{"formula": "GaB2P2Sb", "sg": "P3m1, trigonal", "xc": "GGA-PBEsol", "Voigt–Reuss–Hill shear modulus [GPa]": 79.26, "VRH-averaged elastic modulus E [GPa]": 191.2, "elastic modulus C11 [GPa]": 213.6, "elastic modulus C12 [GPa]": 55.56, "elastic modulus C13 [GPa]": 44.33, "elastic modulus C33 [GPa]": 261.2}
{"formula": "Pt6MoNb", "sg": "P-6m2, hexagonal", "xc": "DFT-LDA", "remark": "doubtful: it includes the strain energy of another functional's geometry", "E_f [eV per atom]": -0.46}